Calculated properties

Formula	Symmetry	Case	Functional	Remark	Result
Sn3PtS8	R-3m	-	PBEsol	-	frequency of the lowest Γ-point optical mode (negative values denote imaginary frequencies) 65.55 cm-1
YScN2	P4/mmm	-4.5% uniaxial strain along [100]	r²SCAN	-	frequency of the lowest Γ-point optical mode (negative values denote imaginary frequencies) -198.6 cm-1
ScInN2	R-3m	-	r²SCAN	-	frequency of the lowest Γ-point optical mode (negative values denote imaginary frequencies) 104.8 cm-1
Cu2GaAlO4	P-3m1	+3% (0001) biaxial strain, out-of-plane dimension fixed	r²SCAN	-	frequency of the lowest Γ-point optical mode (negative values denote imaginary frequencies) 66.05 cm-1
CdZnS2	R3m	-	PBEsol	-	frequency of the lowest Γ-point optical mode (negative values denote imaginary frequencies) 35.01 cm-1
WTaCSi	R3m	-	MACE-MPA-0 (machine-learned potential)	-	frequency of the lowest Γ-point optical mode (negative values denote imaginary frequencies) 89.56 cm-1
Al3As2Sb	I-4m2	+2% equibiaxial strain in (001)	r²SCAN	-	frequency of the lowest Γ-point optical mode (negative values denote imaginary frequencies) 80.19 cm-1; ε_∞ (isotropic average) 9.187; n_avg (long-wavelength limit, mean over directions) 3.031
yttrium monobromide	P-3m1	in the YI lattice	rVV10	-	frequency of the lowest Γ-point optical mode (negative values denote imaginary frequencies) 27.87 cm-1
Ge3Si	R3m	-2.4% equibiaxial strain in (11-20)	GFN1-xTB (tight binding)	-	frequency of the lowest Γ-point optical mode (negative values denote imaginary frequencies) 51.48 cm-1
TaW	Cmmm	-	rev-vdW-DF2	-	frequency of the lowest Γ-point optical mode (negative values denote imaginary frequencies) 137.5 cm-1
Ti3CN2	P-3m1	-	PET-OMAD-S (machine-learned potential)	-	frequency of the lowest Γ-point optical mode (negative values denote imaginary frequencies) 189.4 cm-1
BaSrCr2O6	Fm-3m	-	PET-OMat-S (machine-learned potential)	not the ground state	frequency of the lowest Γ-point optical mode (negative values denote imaginary frequencies) -387.0 cm-1
double perovskite BYNO	-	+1% equibiaxial strain in (111)	PBEsol	-	frequency of the lowest Γ-point optical mode (negative values denote imaginary frequencies) -99.99 cm-1; ε_∞ (isotropic average) 4.875; n_avg (long-wavelength limit, mean over directions) 2.208; optical anisotropy Δn (n_e − n_o) -0.004
YScAl2O6	P-3m1	-	r²SCAN	-	frequency of the lowest Γ-point optical mode (negative values denote imaginary frequencies) 127.2 cm-1
W2Mo2Se7Te	P3m1	-	PBE+D3(BJ)	-	frequency of the lowest Γ-point optical mode (negative values denote imaginary frequencies) 18.87 cm-1
L10 PtNi	P4/mmm	P = 8 GPa	AM05	-	frequency of the lowest Γ-point optical mode (negative values denote imaginary frequencies) 199.7 cm-1
TlInBi2	P4/mmm	-	PET-MAD-S 1.6 (machine-learned potential)	-	frequency of the lowest Γ-point optical mode (negative values denote imaginary frequencies) 21.43 cm-1
LaScInN3	Imm2	on the lattice of YScInN3	PBEsol	-	frequency of the lowest Γ-point optical mode (negative values denote imaginary frequencies) 101.6 cm-1
Zn6HgTe7	R3m	-	PET-OMAD-S (machine-learned potential)	-	frequency of the lowest Γ-point optical mode (negative values denote imaginary frequencies) 17.46 cm-1
MgZn3S2Se2	P3m1	-1.5% uniaxial strain parallel to [0001]	MACE-MPA-0 (machine-learned potential)	-	frequency of the lowest Γ-point optical mode (negative values denote imaginary frequencies) 43.70 cm-1
SnSi5	P3m1	-	PET-MAD-S 1.6 (machine-learned potential)	-	frequency of the lowest Γ-point optical mode (negative values denote imaginary frequencies) 68.78 cm-1
Mg3PAs	Pmm2	-	LDA	-	frequency of the lowest Γ-point optical mode (negative values denote imaginary frequencies) 105.4 cm-1
ScAl2N3	P3m1	+2% (0001) biaxial strain, out-of-plane dimension fixed	PBEsol	-	frequency of the lowest Γ-point optical mode (negative values denote imaginary frequencies) 128.0 cm-1; ε_∞ (isotropic average) 5.677
GaInAsSb	R3m	+4.5% uniaxial strain parallel to [0001]	vdW-DF-cx	-	frequency of the lowest Γ-point optical mode (negative values denote imaginary frequencies) 41.95 cm-1
SiGe3C4	P-43m	+1.5% equibiaxial strain in (111)	PBEsol	-	frequency of the lowest Γ-point optical mode (negative values denote imaginary frequencies) 210.1 cm-1; ε_∞ (isotropic average) 7.949; n_avg (long-wavelength limit, mean over directions) 2.819
CoMg2	P-3m1	-	PET-OMat-S (machine-learned potential)	-	frequency of the lowest Γ-point optical mode (negative values denote imaginary frequencies) 128.3 cm-1
cubic rubidium sulfide	-	-	PBEsol	-	frequency of the lowest Γ-point optical mode (negative values denote imaginary frequencies) 82.30 cm-1; ε_∞ (isotropic average) 3.267; n_avg (long-wavelength limit, mean over directions) 1.808; optical anisotropy Δn (n_e − n_o) 0.000
P4O3S3	C2	-	PBE+D3(BJ)	-	frequency of the lowest Γ-point optical mode (negative values denote imaginary frequencies) 42.18 cm-1
In3GaSe2S2	P3m1	-	PET-MAD-S 1.6+D3(BJ) (machine-learned potential)	-	frequency of the lowest Γ-point optical mode (negative values denote imaginary frequencies) 20.17 cm-1
beta-lithium aluminide	Fd-3m	+2% (111) biaxial strain, out-of-plane dimension fixed	r²SCAN	-	frequency of the lowest Γ-point optical mode (negative values denote imaginary frequencies) 250.7 cm-1
wurtzite cadmium telluride	P63mc	-	r²SCAN+SOC	-	frequency of the lowest Γ-point optical mode (negative values denote imaginary frequencies) 28.22 cm-1
hexagonal sodium antimonide	-	in the Na3Bi lattice	PBEsol	-	frequency of the lowest Γ-point optical mode (negative values denote imaginary frequencies) 43.82 cm-1